1. gamma-SeO2 (Pmc21), +5.4% shear strain between [001] and [100]: HSE06+D3(BJ) theoretical band gap 5.1 eV
2. B4P2NSb (No. 156): GFN1-xTB (tight binding) average volume per atom 12 Å³/atom
3. Sr2RhCoN (P4/mmm): HSE06 average DOS within approximately ±0.2 eV of the Fermi level 0.284 states/eV per atom, spin polarization near the Fermi level -4.16 %, largest local magnetic moment (spin contribution) 1.944 Bohr magnetons
4. Co2Nb (No. 194), -1% uniaxial deformation along [0001]: PBEsol average DOS within approximately ±0.4 eV of the Fermi level 1.439 states/eV per atom, spin polarization near the Fermi level -6.44 %, largest local magnetic moment (spin contribution) 0.659 Bohr magnetons, E_strain 1.155 meV atom⁻¹, uniaxial stress σ (positive in tension) -3.470 GPa
5. AgAu3Al4O8 (R-3m): BLYP+D3(BJ) bulk modulus 165 GPa
6. Sn4H8N2S2 (No. 15): HSE06 theoretical band gap 2.5 eV
7. platinum monoboride (No. 139), strained +3.6% in shear between [110] and [001]: HSE06 average DOS within approximately ±0.2 eV of the Fermi level 0.073 states/eV per atom
8. Ni2CuIn2 (P-3m1): MGGAC average DOS within approximately ±0.2 eV of the Fermi level 0.556 states/eV per atom
9. rocksalt indium phosphide, under biaxial strain of -1.5% in the (001) plane, other dimensions fixed: r2SCAN mean NN distance 2.707 angstrom, shortest bond length from P to its first coordination sphere 2.707 angstrom, distance from phosphorus to the furthest atom in its first coordination sphere 2.748 angstrom
10. MgPb3S4 (No. 123), +3% isotropic strain within the (001) plane: SCAN average volume per atom 26 Å³/atom
11. Ni2CoPt12 (No. 87): PBEsol+DMFT maximum PM-phase persistent d-shell moment 1.554 Bohr magnetons, instantaneous d-shell moment (maximum over sites) 1.883 Bohr magnetons, quasiparticle mass enhancement 1/Z 1.720
12. GaMnAg2Se4 (No. 39): PBEsol average volume per atom 24 Å³/atom
13. In12Mn (No. 204), under 2 GPa pressure: LDA (VWN) magnetization M 0.3 μB per atom
14. MoBa3N3 (No. 63): PET-OMat-S (machine-learned potential) minimum optical phonon frequency ω_min at the Γ point (imaginary modes negative) 22.45 cm^-1
15. RbFeGaF6 (P312): mTASK largest local magnetic moment (spin contribution) 3.824 Bohr magnetons
16. Al3FeMn2 (No. 123), -1% isotropic strain within the (001) plane: PBEsol perpendicular strain ε_⊥ along the (001) normal 1.279 %
17. Rh6W7 (No. 166): SevenNet-0 (machine-learned potential) Hill-averaged shear modulus G_H 66.15 GPa, E_VRH 186.7 GPa, C11 483.6 GPa, C12 312.0 GPa, C13 244.0 GPa, C33 594.0 GPa
18. Bi2TeO6 (No. 64), +1% uniaxial deformation along [010]: DD-r2SCANH theoretical band gap 3.2 eV
19. TaHfS2Se2 (No. 12), -0.75% isotropic strain within the (100) plane: LDA average DOS within approximately ±0.2 eV of the Fermi level 0.356 states/eV per atom
20. PdIrHf (No. 63): r2SCAN density 15.66 g/cm3, mean NN distance 2.690 angstrom, lattice constant a 4.400 angstrom, lattice parameter b 8.675 angstrom, lattice parameter c 5.301 angstrom, ⟨d_NN⟩ (Pd site, 12-fold coordination) 2.876 angstrom
21. NiCo2TiSi5 (No. 156): PBEsol average DOS within approximately ±0.2 eV of the Fermi level 0.428 states/eV per atom
22. Co4TaSc3 (No. 123): LDA average DOS within approximately ±0.2 eV of the Fermi level 0.892 states/eV per atom
23. Mg3Cd3S4Se2 (P3m1): HSE06 theoretical smallest direct gap 2.357 eV, harmonic average of the effective mass of holes over crystal directions 0.519 m0
24. AlKTe2 (No. 84): r2SCAN Hill-averaged shear modulus G_H 2.19 GPa, E_VRH 5.91 GPa, energy difference ΔE with respect to the C2/c phase 44.92 meV atom⁻¹, ν_H 0.347, polycrystalline longitudinal sound velocity 1.846 km/s